Computed values

Formula; Symmetry; System; Theory; Compression modulus [GPa]
Rb2CaSe2O8; R-3m; on the lattice of Rb2PbSe2O8; HSE; 28
MnNi2InN; P4/mmm; -; MACE-MPA-0 (machine-learned potential); 148
NbCo3Al2; P4/mmm; -; r²SCAN; 207
Cs2CdF4; I4/mmm; lattice fixed to that of Cs2MnF4; HSEsol; 59
Sr3TaN3; Cmcm; -; SevenNet-0+D3(BJ) (machine-learned potential); 73
Hf6ZnBi2; P-62m; -; HSE; 115
Ta4HfW5; P4/mmm; -; GGA-PBEsol; 243
Pb3STe2; P-3m1; -; PET-OMat-S (machine-learned potential); 40